First-principles data

[LDA] TiOCl (Pmmn) (remark: doubtful: it includes the strain energy of another functional's geometry): formation energy = -2.66 eV per atom [measured: formation enthalpy = -761.5 kJ/mol (FeOCl type, 298 K)]
[PBEsol] FeSb2 (iron diantimonide) (Pnnm): formation energy = -0.10 eV per atom [measured: formation enthalpy = -15.1 kJ/mol (298 K)]